Within rev-vdW-DF2, cyclo[CH(SiI)CHCHCHCH]* → cyclo[CH(Si)CHCHCHCH]* + I* on Co/Si-terminated CoSi₂(110) is found to have a I-Si distance in the transition state (breaking bond) of 2.94 Å, a magnitude of the transition state's imaginary frequency (rigid slab) of 39 cm-1, a net Bader charge on the adsorbate in the transition state of -0.18 e and a zero-point correction to the forward barrier of -0.03 eV.